Task: estimate the DFT (r2SCAN) result for cubic Pd7Ag (#225).
Answer: universal anisotropy index A^U 1.2

Task: estimate the DFT (r2SCAN) result for orthorhombic BaCaAl4O8 (#44) (remark: signs depend on the cell's orientation).
Answer: electro-optic coefficient r33 -0.29 pm/V and electro-optic coefficient r23 -0.23 pm/V

Task: estimate the DFT (r2SCAN) result for cubic Gd3Sc5O12 (#230) (T = 300 K).
Answer: median mean free path of heat-carrying phonons 38 nm, median heat-carrier speed 3.0 km s⁻¹ and median τ of heat-carrying phonons 12 ps

Task: estimate the HSE06 with spin–orbit coupling result for YCu2ScO2Se2 (P4mm).
Answer: σ/τ at zero doping and T = 900 K 2.2e-05 ×10¹⁸ per Ω m s